We ran r2SCAN+D4 on a (010) slab of BiClO2Sr (space group P21/m) (4.2 Å thick film) and found that its IP is 6.0 eV. When S substituting for Se in a sheet of MgPSe3 (1 in 24) is calculated with rev-vdW-DF2, the IP is 6.1 eV. When a (010) slab of AlAsGa4Sb4 (space group Cm) (8.5 Å thick film) is calculated with HISS, the IP is 5.3 eV. We ran rev-vdW-DF2 on an atomically thin sheet of S4SnZr (space group C2/m) (1 ML) and found that its IP is 6.8 eV. When a sheet of Al2S2Se (space group C2/m) (2 layers) is calculated with HSE06+D3, the IP is 6.5 eV. When a (010) slab of HgI2Pb2S2 (space group C2/m) (4.4 Å thick film) is calculated with HSE06, the IP is 6.4 eV. When a (100) slab of Pb3S2Se (space group Immm) (8.4 Å thick film) is calculated with r2SCAN+SOC, the IP is 4.9 eV. When an atomically thin sheet of CuF3 (space group C2/m) (2L) is calculated with HSE06+D3, the IP is 11.8 eV. When an atomically thin sheet of GaIn3SSe3 is calculated with LDA (remark: doubtful), the IP is 5.9 eV. We ran LDA on a (10-10) slab of Se5TeZn6 (space group P31m) (6.0 Å thick film) and found that its IP is 6.0 eV. We ran r2SCAN+rVV10 on a (001) slab of IrO4Sc (space group P21/c) (3.5 Å thick film) and found that its IP is 6.3 eV. When a (111) slab of I6PdRb2 (space group Fm-3m) (6.4 Å thick film) is calculated with HSE06, the IP is 6.2 eV. When the (010) surface of HgZn2Te3 (space group Cc) (19.8 Å film) is calculated with PBEsol+D3(BJ), the IP is 5.1 eV. We ran PBEsol on the (010) surface of YGe2NbO6 (space group Amm2) (12.4 Å film) and found that its IP is 6.1 eV. When a (11-20) slab of Cd2P2Ra (space group P-3m1) (6.6 Å thick film) is calculated with BEEF-vdW, the IP is 4.0 eV. We ran LDA on a (101) slab of Li2O (space group P42/mnm) (12.4 Å thick film) and found that its IP is 4.3 eV. When the (001) surface of AlNbO4 (space group P2/c) (4.9 Å film) is calculated with HSE06, the IP is 7.9 eV. When a (110) slab of ordered HgSe0.5Te0.5 (space group I-42d) (9.0 Å thick film) is calculated with LDA, the IP is 5.3 eV. We ran r2SCAN on a (001) slab of CdGa2GeO6 (space group C2/c) (7.9 Å thick film) and found that its IP is 6.9 eV. We ran r2SCAN on a sheet of CoFCl (space group P21/m) (2 layers) and found that its IP is 6.6 eV. We ran r2SCAN on a (100) slab of CaCl2Cs2I2 (space group I4/mmm) (13.5 Å thick film) and found that its IP is 5.5 eV. When a (100) slab of F7RbTl2 (space group Cmmm) (6.9 Å thick film) is calculated with N12, the IP is 8.6 eV. When the (010) surface of Li4CuNCl2 (space group Immm) (14.7 Å film) is calculated with PBEsol (remark: doubtful: the smearing may have much effect on the result), the IP is 1.8 eV. We ran rVV10 on an atomically thin sheet of HfS8TiZr2 (space group Pm) (1 ML) and found that its IP is 6.4 eV. We ran TM on a (010) slab of LaN2OTa (space group P21/m) (5.8 Å thick film) and found that its IP is 4.2 eV. We ran HSEsol on a (11-20) slab of BiISr2 (space group R-3m) (9.7 Å thick film) and found that its IP is 4.0 eV. We ran LDA on an atomically thin sheet of HITeZr (space group R3m) (1 ML) (remark: doubtful) and found that its IP is 4.6 eV. We ran PBEsol on a (010) slab of CdCu2GeS3Te (space group Cm) (4.0 Å thick film) and found that its IP is 5.7 eV. We ran PBEsol on a (010) slab of CaP4 (space group P21/c) (5.2 Å thick film) and found that its IP is 5.1 eV. When a (010) slab of Cd3Se3TeZn (space group Cm) (6.4 Å thick film) is calculated with r2SCAN, the IP is 5.9 eV. We ran MS0 on an atomically thin sheet of GeI2 (space group P63mc) (4L) and found that its IP is 5.9 eV. We ran r2SCAN+D3(BJ) on an atomically thin sheet of As2Te3 and found that its IP is 5.0 eV.